First-principles data

## am-SiO2 with a surface OH concentration of 4.1 per nm², C atom (in a molecule with no bond to the surface; bonded to H, 2 C and Hf; one of 8 alike) of intact adsorbed Hf(MeCp)2Me(OMe), surface coverage 0.69 nm⁻²
r2SCAN ΔSCF on r2SCAN+rVV10 geometries results
remark: not checked against measurements; one small patch, and a learned potential made the glass; the surface is metastable, as it has a lower form
core-level C 1s binding-energy shift (relative to C bonded to H, 2 C and Hf in gaseous Hf(MeCp)2Me(OMe), 1.41, 1.42 and 2.52 Å from its heavy neighbours): 0.15 eV
initial-state part of the C 1s shift (relative to C bonded to H, 2 C and Hf in gaseous Hf(MeCp)2Me(OMe), 1.41, 1.42 and 2.52 Å from its heavy neighbours): 0.78 eV
final-state (screening) part of the C 1s shift (relative to C bonded to H, 2 C and Hf in gaseous Hf(MeCp)2Me(OMe), 1.41, 1.42 and 2.52 Å from its heavy neighbours): -0.63 eV